Simulation summary

Task: estimate the r2SCAN meta-GGA result for SrAu₂AgGe (Imm2, #44).
Answer: density of states within about 0.2 eV of the Fermi level 0.418 states/eV per atom, Drude plasma energy (mean over directions) 4.954 eV and resistivity times mean free path, ρλ (mean over directions) 15.45 10⁻¹⁶ Ω m²

Q: What does r2SCAN meta-GGA give for Cu₂HgGeTe₂SSe (Cm, #8) (uniaxial strain ε = -2.4% along [001]) (remark: without LO-TO splitting)?
A: The highest zone-center phonon frequency is 328 cm⁻¹.

Q: What does SG4 give for Ca2Au2AsP (P3m1) (+1.8% shear strain between [0001] and [11-20])?
A: The energy relative to the unstrained cell is 0.642 meV/atom and the shear stress is 0.544 GPa.

Q: What does HSE06 hybrid DFT give for Pd₅SiAs (P4/mmm, #123) (remark: without LO-TO splitting)?
A: The highest zone-center phonon frequency is 248 cm⁻¹.

Task: estimate the HSE12s result for Y₃Hg₂Ga (P4/mmm, #123).
Answer: calculated band gap 0.0 eV

Q: What does RS-DDH give for LuAlCO (R-3m) (on the lattice of ScAlCO)?
A: The calculated band gap is 1.1 eV.

Task: estimate the G0W0+BSE result for SbF₃ (antimony trifluoride) (Ama2, #40) (under an applied pressure of 1.5 GPa) (remark: doubtful: the step to a band edge, which was taken from another method's bands, may not hold here).
Answer: energy of the lowest bright exciton 5.990 eV

Q: What does DFT-LDA give for Cd₆Se₃STe₂ (C2, #5) (remark: doubtful: it includes the strain energy of another functional's geometry)?
A: The formation energy is -0.5 eV per atom.